AlAs4BIn2 in Amm2, at 1 GPa | PET-OMAD-S (machine-learned potential) | min. optical phonon freq. at Γ (imag. as negative): 39.96 cm-1